HISS predicts that rhombohedral Co2 Ga4 Ir1 Ni1 (112̄0) [R3̄m, rhombohedral] (10.3 Å slab) has a theoretical band-gap energy of 0.0 eV.